GaMgO₄V [No. 74], neutral native O interstitial, supercell of 28 atoms by HSE → total spin magnetic moment of the cell 6 Bohr magnetons, largest single-site spin moment (m$_{max}$) 1.659 Bohr magnetons